{"compound": "C3Nb2Ta4", "space_group": "P31m, trigonal", "system": "Vac_Ta^0 center (site 1 of 2), 27-site supercell", "method": "r²SCAN", "mean outward shift of the defect site's first shell of neighbours [Å]": 0.072, "largest shift of a host atom [Å]": 0.072}
{"compound": "Au2Ba3In7", "space_group": "R-3m, rhombohedral", "method": "PBEsol", "density of states within about 0.4 eV of the Fermi level [states/eV per atom]": 0.491}